formula & system & method & remark & result \\
\hline
interstitial O atom in the vicinity of the a-HfO2/a-InGaZn4O7 interface & 1.9 Å into the amorphous HfO2 from interface 1, bonded to 2 Hf + 1 O at charge +2, bonded to 4 Hf at charge -2 & TASK & one site in one model; a metastable level in HSE06; the same calculation in HSE06 missed its lab check & thermodynamic transition level ε(0/-1) relative to the valence band maximum of amorphous InGaZn4O7 1.25 eV \\
V_O with 2 added H near the a-Al2O3/a-InGaZn4O7 interface & 0.4 Å into the amorphous Al2O3 from interface 2 & HISS & one site in one model; a metastable level in HSE06; includes a wider rearrangement of the stack; the same calculation in HSE06 missed its lab check & thermodynamic transition level ε(+1/0) relative to the valence band maximum of amorphous InGaZn4O7 2.01 eV \\